First-principles data

Calculations on monoclinic F₈PdPt (C2, No. 5) (+1% uniaxial strain along [100], other dimensions held) with GGA-PBEsol (remark: doubtful) yield a harmonic mean of the directional hole effective masses of 3.248 m_e.
Calculations on orthorhombic GeHfO₈SiZr (Imm2, No. 44) with GGA-PBEsol yield a harmonic mean of the directional hole effective masses of 1.616 m_e.
Calculations on SnSiO4 (P2) with GGA-PBEsol (remark: doubtful) yield a harmonic mean of the directional hole effective masses of 3.200 m_e.
Calculations on monoclinic Al₂AsBN₄ (Cm, No. 8) with optB88-vdW yield a harmonic mean of the directional hole effective masses of 1.056 m_e.
With optB88-vdW, we obtain for spinel CdS₄Y₂ (Fd-3m, No. 227) a harmonic mean of the directional hole effective masses of 0.512 m_e.
Calculations on orthorhombic O₄SnW (+2.4% biaxial strain in the (010) plane, other dimensions held) with GGA-PBEsol (remark: doubtful) yield a harmonic mean of the directional hole effective masses of 2.840 m_e.
With GLLB-SC, we obtain for trigonal N₄Sn₃ (P31c, No. 159) (remark: doubtful) a harmonic mean of the directional hole effective masses of 1.890 m_e.
With GGA-PBE, we obtain for tetragonal InLiMn₂Te₄ (I-42m, No. 121) a harmonic mean of the directional hole effective masses of 1.306 m_e and a maximum spin magnetic moment on a single atom of 4.008 μB.
With PBE+D3(BJ), we obtain for trigonal GaS₂Tl (P3m1, No. 156) (remark: doubtful: the gap is so narrow that the bands may be inverted) a harmonic mean of the directional hole effective masses of 0.114 m_e.
Calculations on a sheet of In5GaSe6 with r²SCAN (remark: doubtful) yield a harmonic mean of the directional hole effective masses of 3.619 m_e.
Calculations on fluorite TiO2 (Fm-3m) with GGA-PBEsol yield a harmonic mean of the directional hole effective masses of 0.570 m_e. Experiment gives TiO2 (anatase, I41/amd) a hole mass of 0.8 m_e.
With GGA-PBE, we obtain for tetragonal Ruddlesden-Popper Sr3Hf2O7 (I4/mmm) (-0.8% biaxial strain in the (001) plane) a harmonic mean of the directional hole effective masses of 1.446 m_e, a strain energy of 1.839 meV/atom and a mean in-plane stress σ∥ (positive = tensile) of -2.469 GPa.
Calculations on demicheleite-(Br) (BiBrS) with LDA yield a harmonic mean of the directional hole effective masses of 0.603 m_e.
With rev-vdW-DF2, we obtain for orthorhombic Al₃Ga₅N₈ (Pmm2, No. 25) a harmonic mean of the directional hole effective masses of 0.427 m_e.
Calculations on rhombohedral AsFeO₃ (R3m, No. 160) with LDA yield a harmonic mean of the directional hole effective masses of 1.505 m_e and a maximum spin magnetic moment on a single atom of 3.910 μB.
With GGA-PBEsol, we obtain for monoclinic Mg₂STe₃Zn₂ (Pm, No. 6) a harmonic mean of the directional hole effective masses of 0.297 m_e.
Calculations on cubic double perovskite Ba₂BiO₆Sb with GGA-PBE yield a harmonic mean of the directional hole effective masses of 0.690 m_e.
With LDA, we obtain for monoclinic Al₃As₂InP₂ (Pm, No. 6) (+2.4% biaxial strain in the (001) plane) a harmonic mean of the directional hole effective masses of 0.175 m_e.
With LDA, we obtain for tetragonal CaCdS₈Zn₆ (P-42m, No. 111) a harmonic mean of the directional hole effective masses of 0.460 m_e.
With revPBE, we obtain for rhombohedral GeSi (R-3m, No. 166) a harmonic mean of the directional hole effective masses of 0.166 m_e.
With GGA-PBE, we obtain for monoclinic LaNbO₄ (P2₁, No. 4) (on the lattice of YNbO4) (remark: doubtful) a harmonic mean of the directional hole effective masses of 2.380 m_e.
Calculations on 8H-CSi (P6₃mc, No. 186) (+1.5% biaxial strain in the (0001) plane, other dimensions held) with PBE+D3(BJ) yield a harmonic mean of the directional hole effective masses of 0.504 m_e. Experimentally, unstrained CSi (phase not stated) has a hole mass of 1 m_e.
Calculations on tetragonal Br₂CsRb (P4/mmm, No. 123) (on the lattice of CsRbCl2) with AM05 (remark: doubtful) yield a harmonic mean of the directional hole effective masses of 1.206 m_e.
Calculations on orthorhombic NbO₆Pb₂Sc (Pmm2, No. 25) (-4.5% biaxial strain in the (010) plane, other dimensions held) with GGA-PBE yield a harmonic mean of the directional hole effective masses of 0.459 m_e, a strain energy of 43.96 meV/atom and a mean in-plane stress σ∥ (positive = tensile) of -12.34 GPa.
With PBE+D3(BJ), we obtain for trigonal In₈SSe₇ (P3m1, No. 156) a harmonic mean of the directional hole effective masses of 0.112 m_e.
With r²SCAN+rVV10, we obtain for HfPtS4 (P2/m) a harmonic mean of the directional hole effective masses of 0.659 m_e.
With vdW-DF-cx, we obtain for Sn3SiO8 (R-3) a harmonic mean of the directional hole effective masses of 2.146 m_e.
Calculations on Y2InGa3N6 (P31m) with GGA-PBE yield a harmonic mean of the directional hole effective masses of 3.749 m_e.
Calculations on tetragonal B₁₂PbSn (P4/mmm, No. 123) with PW91 (remark: doubtful) yield a harmonic mean of the directional hole effective masses of 0.411 m_e.
With GGA-PBE, we obtain for beta-NOTa (P2₁/c, No. 14) a harmonic mean of the directional hole effective masses of 1.205 m_e.
Calculations on rhombohedral Al₄InN₅ (R3m, No. 160) with GGA-PBE yield a harmonic mean of the directional hole effective masses of 0.714 m_e.
Calculations on K3Cl2I (P-6m2) (at 4 GPa) with GGA-PBE yield a harmonic mean of the directional hole effective masses of 0.813 m_e.